First-principles data

With DFT-r2SCAN, we obtain for V5Os3B12 [P-6m2] an E_f of -0.59 eV atom⁻¹.
Calculations on Ca5YNi3O12 [C2] with DFT-r2SCAN yield an E_f of -2.38 eV atom⁻¹.
With DFT-r2SCAN, we obtain for RbMnGa3 [Pm-3m] an E_f of 0.00 eV atom⁻¹.
Calculations on Co3O2(TeO3) [P-1] with r2SCAN+U+rVV10 yield a cell volume per atom of 11.7 A^3/atom.
With r2SCAN+rVV10, we obtain for B6S [R-3m] an E_f of -0.28 eV atom⁻¹.
With derived from r2SCAN and from the RPA on the volume (on r2SCAN's orbitals), we obtain for Ag2SiO3 [P2_12_12_1] a RPA-induced shrinkage of 0.2 %.
With DFT-r2SCAN, we obtain for SrAg2As2O7 [P1] an E_f of -1.47 eV atom⁻¹.
Calculations on the (103) surface of YFe2Ge2 [I4/mmm] with DFT-PBEsol yield a surface energy of 1.50 J/m².
With DFT-r2SCAN, we obtain for Ba6B41O13 [C2] an E_f of -1.26 eV atom⁻¹.
Calculations on Ga8PbAs6Te(311) [F-43m] with DFT-r2SCAN yield a surface energy of 0.60 J/m².
Calculations on Ac8Ru4O19 [P-4] with DFT-PBEsol yield an elastic shear modulus of 50 GPa and a modulus of elasticity of 131 GPa.
With the RPA on formation and cohesion (on r2SCAN's orbitals), we obtain for SrMnF6 [R-3] (remark: from α-Mn) an ACFDT-RPA formation energy of -3.12 eV atom⁻¹.
With r2SCAN+U, we obtain for NiGaF5 [C222_1] a calculated direct band gap of 4.57 eV.
Calculations on Sm2Au9Al14 [I4/mmm] (temperature: melting, phases: both) with ab initio molecular dynamics (r2SCAN, at a learned potential's melting point) (remark: with its light atoms made heavier) yield a mean atomic D_liq at the calculated Tm (ab initio MD) of 2.9 10⁻⁵ cm²/s.
With r2SCAN+rVV10, we obtain for Th4AuAs3(101) [Cmcm] an E_vac − EF of 3.19 eV.
With DFT-r2SCAN, we obtain for TiWN3 [Cmcm] an E_f of -0.95 eV atom⁻¹.
With r2SCAN+rVV10, we obtain for Ru2VO7 [P2/c] a D_calc of 5.87 g/cm³, a decomposition energy ΔEd (compound minus competing phases) of 13 meV per atom, an E_coh of 5.44 eV atom⁻¹ and a DOS at EF of 0.13 per eV per atom.
Calculations on GaRhO3 [R3c] (ISPIN = 1) with r2SCAN+U yield a D_calc of 7.22 g/cm³.
With DFT-r2SCAN, we obtain for La3MoO6 [C2/m] a D_calc of 5.96 g/cm³, a decomposition energy ΔEd (compound minus competing phases) of 67 meV per atom and an E_coh of 6.67 eV atom⁻¹.
With DFT-r2SCAN, we obtain for In2Ta2O5 [P2_1/c] a cell volume per atom of 15.7 A^3/atom.
Calculations on NaSrSb [P-62m] with DD-RSH-CAM with spin-orbit coupling yield an offset of the lowest direct gap above the band gap calculated with DD-RSH-CAM of 0.00 eV.
Calculations on orthorhombic I [Cmce] with r2SCAN+rVV10 yield a calculated E_gap of 1.14 eV. Experiment gives I (Cmce) a band gap of 1.35 eV (electrical and photoconductivity measurements).
Calculations on Y5B [I4/m] with DFT-r2SCAN yield a net magnetization of 0.00 μ_B/atom.
With r2SCAN+DMFT at 600 K with a fixed double counting, paramagnetic, we obtain for Ti4N5 [I4/m] an Eg (DMFT, paramagnetic) of 0.0 eV, an effective mass enhancement from dynamical mean-field theory of 1.10, a γ per formula unit (DMFT) of 5.2 mJ/(mol K²), a largest instantaneous local magnetic moment along one axis from DMFT of 1.35 Bohr magnetons and a largest long-lived local moment along one axis in paramagnetic DMFT of 0.03 Bohr magnetons.
With r2SCAN+U, we obtain for SrCr2O4 [Pnma] a net magnetization of 0.00 μ_B/atom.
Calculations on Th3Ga2P2 [R-3m] with the RPA on the bulk modulus (on r2SCAN's orbitals) yield a B_RPA of 116 GPa.
Calculations on Cu2HfF8 [I422] with r2SCAN+U yield a net magnetization of 0.00 μ_B/atom.
Calculations on YCoHfN3 [Cm] with DFT-r2SCAN (remark: the magnetic order is undecided) yield a net magnetization of 0.17 μ_B/atom.
Calculations on AlVO2(BO3) [Pmma] with r2SCAN+U (remark: the magnetic order is undecided) yield a highest magnetic moment on any atom of 0.80 Bohr magnetons, a Js of 0.14 T and an energy by which FM order is favored over the best competing order of 0.0 meV per magnetic atom.
With r2SCAN+rVV10, we obtain for kawazulite (Bi2Te2Se) an elastic shear modulus of 18 GPa and a modulus of elasticity of 46 GPa.
Calculations on LaCr3Sn [P2_1/m] with DFT-r2SCAN yield a highest magnetic moment on any atom of 2.95 Bohr magnetons, a Js of 0.01 T and a Fermi-level spin polarization magnitude of 7 %.
Calculations on Mn4Ga3Ge [P4/mmm] with DFT-r2SCAN yield a highest magnetic moment on any atom of 3.43 Bohr magnetons, a Js of 0.00 T, a Fermi-level spin polarization magnitude of 0.00 % and an energy by which FM order is favored over the best competing order of -110 meV per magnetic atom.